Sn2Cu3Ni3 in Pm by DFT (PBEsol) -> unit-cell edge length a 4.603 Å, b lattice parameter 4.254 Å, c-axis lattice parameter 5.325 Å, density 9.623 g/cm^3, nearest-neighbor distance averaged over all atoms 2.561 Å, lattice angle β of the conventional cell 90.06 deg
TiMoSe4 in P-6m2, +1.5% uniaxial strain along [0001] by PBE+D3(BJ) -> unit-cell edge length a 3.352 Å, c-axis lattice parameter 12.69 Å, density 6.183 g/cm^3, nearest-neighbor distance averaged over all atoms 2.540 Å, minimum first-shell coordination distance d_min of Mo 2.542 Å, maximum distance from Mo to its first-shell neighbors 2.542 Å
Cu4PbP10 in R3m by DFT (PBEsol) -> unit-cell edge length a 7.288 Å, c-axis lattice parameter 17.79 Å, density 4.695 g/cm^3, nearest-neighbor distance averaged over all atoms 2.238 Å
Cu4ZrLu2Ca in R-3m, ε_[0001] = -1.5%, uniaxial by DFT (PBE) -> unit-cell edge length a 4.795 Å, c-axis lattice parameter 23.53 Å, density 7.820 g/cm^3, nearest-neighbor distance averaged over all atoms 2.808 Å, minimum first-shell coordination distance d_min of Zr 2.759 Å, maximum distance from Zr to its first-shell neighbors 2.890 Å